DFT results

optB88-vdW predicts that the (010) facet of Sc₂Pt₄AlGe [#38] (t_film = 7.0 Å) has a work function of 3.78 eV. GGA-PBEsol gives a neutral Ge vacancy in TaWGe2Si2 [P4/mmm] (24-atom cell) a density of states within about 0.4 eV of the Fermi level of 0.403 states/eV per atom. GGA-PBEsol gives Pd incorporated on the Zn sublattice in ilmenite-type zinc metatitanate (1-in-8 replacement) (remark: doubtful) a calculated widest gap near the Fermi level of 0.738 eV. In experiments on undoped ZnTiO3 (R-3), the band gap is 3.1 eV. HSE predicts that beta2-Na₂ThF₆ has a lattice constant a of 6.015 Å, a lattice constant c of 3.841 Å, a density of 5.407 g/cm³, a mean distance to the nearest neighbour of 2.294 Å and a shortest distance between two atoms of 2.257 Å. In experiments on Na2ThF6 (P321), a = 5.99, c = 3.81 Å (β2, hexagonal). HSE predicts that Ag incorporated on the Cd sublattice in copper cadmium germanium selenide (Cu₂CdGeSe₄) [#7] (1-in-4 replacement) has a calculated widest gap near the Fermi level of 0.945 eV and a calculated gap between filled and empty levels of 0.000 eV. Measurements on undoped Cu2CdGeSe4 (α, stannite type, I-42m) find a band gap of 1.2 eV. r²SCAN predicts that a neutral Sb antisite on the Pd site (site 1 of 4) in Cr₂Pd₉Sb [#123] (cell size N_atoms = 24) has a mean outward shift of the defect site's first shell of neighbours of 0.004 Å and a largest shift of a host atom of 0.021 Å. MACE-MPA-0 (machine-learned potential) predicts that Sc₃Co₂Si₄ [#12] has a shear modulus (Hill average) of 75.59 GPa, a Young's modulus (Hill average) of 188.8 GPa, a Poisson's ratio (Hill average) of 0.249, a longitudinal speed of sound in a polycrystal of 7.164 km/s, a transverse speed of sound in a polycrystal of 4.144 km/s and an elastic Debye temperature of 551.6 K. GGA-PBEsol predicts that the (101̄0) facet of MgLa₃Zn₄ [#166] (t_film = 7.3 Å) has a work function of 3.14 eV. r²SCAN predicts that the (100) facet of HfCuGe₂ [#129] (t_film = 9.4 Å) has a density of states within about 0.2 eV of the Fermi level of 0.469 states/eV per atom. HSE predicts that In incorporated on the Tl sublattice in CaTl₂O₄ [#63] (1-in-12 replacement) has a calculated widest gap near the Fermi level of 1.205 eV and a calculated gap between filled and empty levels of 1.205 eV. r²SCAN predicts that the (110) facet of TaAuAg [#129] (t_film = 6.0 Å) has a density of states within about 0.2 eV of the Fermi level of 0.484 states/eV per atom. HSE predicts that the (11-20) surface of Ti4CuAl3 [R3m] (7.1 Å film) (remark: doubtful: the k-mesh, or the interpolation on it, may be too coarse) has a density of states within about 0.2 eV of the Fermi level of 0.493 states/eV per atom. r²SCAN+rVV10 gives Ru4Ni [Immm] a volume of 12.9 Å³ per atom. r²SCAN predicts that a neutral Ga-on-As antisite (site 1 of 4) in In4Ga3P3As4 [Cm] (42-atom cell) has a mean outward shift of the defect site's first shell of neighbours of -0.026 Å and a largest shift of a host atom of 0.082 Å. LDA predicts that beta-zinc diphosphide (remark: doubtful: it includes the strain energy of another functional's geometry) has a formation energy of -0.24 eV per atom. As measured, ZnP2 (phase not stated) has a formation enthalpy of -24.3 kcal/mol (298 K). BEEF-vdW gives a neutral W vacancy in WCo2Pt [I-4m2] (36-atom cell) a density of states within about 0.4 eV of the Fermi level of 0.930 states/eV per atom, a spin polarisation near the Fermi level of -38.70 %, a net spin moment of the cell of 17.12 μB and a largest spin moment on one atom of 1.327 μB. PET-OMat-S+D3(BJ) (machine-learned potential) predicts that a neutral N vacancy (site 5 of 5) in Ga2Al3N5 [R3m] (40-atom cell, from the pure elements) has a formation energy of 4.25 eV. HSE predicts that a neutral Zn-on-Hf antisite in Hf2VZn [P4/mmm] (32-atom cell) has a density of states within about 0.4 eV of the Fermi level of 0.478 states/eV per atom, a spin polarisation near the Fermi level of -26.73 %, a net spin moment of the cell of 19.06 μB and a largest spin moment on one atom of 2.338 μB. GGA-PBEsol predicts that FeCoSi [P-3m1] has a density of states within about 0.4 eV of the Fermi level of 0.784 states/eV per atom, a spin polarisation near the Fermi level of -30.13 %, a largest spin moment on one atom of 2.640 μB and an energy of mixing from Fe2Si and Co2Si in the P-3m1 structure of -2.679 meV/atom. PBEsol+DMFT predicts that Ta incorporated on the Ge sublattice in CuAl2-type iron digermanide (1-in-16 replacement) has a largest lasting moment of a d shell in the paramagnet of 1.049 μB and a largest instantaneous moment of a d shell of 1.949 μB. HSE gives a (110) film of Fe₅CoNi₄ (~8 Å slab cut parallel to the {310} planes of the tetragonal parent structure) (remark: doubtful: the cells may be in different spin or electronic states, so their differences needn't come from the stated change) a work function of 4.12 eV. HSE predicts that a neutral Cu antisite on the Ag site (4-fold site) in La₂Ag₃CuAl₄ [#115] (cell size N_atoms = 40) has a density of states within about 0.4 eV of the Fermi level of 0.514 states/eV per atom. r²SCAN predicts that Mo incorporated on the Cu sublattice in copper germanium sulphide (Cu₂GeS₃) [#44] (1-in-10 replacement) has a density of states within about 0.4 eV of the Fermi level of 0.184 states/eV per atom. r²SCAN gives a neutral Ag-site vacancy (next to 9 Ag and 3 Se) in Ag₅Se [#189] (cell size N_atoms = 36) a mean outward shift of the defect site's first shell of neighbours of -0.063 Å and a largest shift of a host atom of 0.183 Å. r²SCAN gives Sn incorporated on the vanadium sublattice in corundum-type vanadium trioxide [#167] (1-in-16 replacement) a substitution energy of 3.31 eV. HSE predicts that Ni substituting for Co in CaRuCoSi2 [I-4m2] (1 in 5) has a density of states within about 0.4 eV of the Fermi level of 0.348 states/eV per atom. GGA-PBEsol gives Li substituting for Ga in Ga2S2Te [I41md] (1 in 12) a substitution energy of 0.56 eV. r²SCAN predicts that a neutral Mg-site vacancy (site 1 of 3) in SrMg₆Al₂ [#123] (cell size N_atoms = 72) has a mean outward shift of the defect site's first shell of neighbours of -0.012 Å and a largest shift of a host atom of 0.094 Å. SCAN+rVV10 gives a neutral Ga-on-In antisite (site 3 of 4) in In9GaSn2 [P4/mmm] (24-atom cell) a density of states within about 0.4 eV of the Fermi level of 0.456 states/eV per atom. GGA-PBEsol gives the (110) facet of Nb₂CrMn [#225] (t_film = 10.8 Å) a density of states within about 0.2 eV of the Fermi level of 0.927 states/eV per atom, a spin polarisation near the Fermi level of -2.89 % and a largest spin moment on one atom of 1.596 μB. HSE predicts that the (100) facet of Ca₃Pd₂ [#127] (t_film = 15.4 Å) (remark: doubtful) has a density of states within about 0.2 eV of the Fermi level of 0.390 states/eV per atom. WC predicts that Ti₄AuAg [#123] has a density of states within about 0.4 eV of the Fermi level of 0.791 states/eV per atom.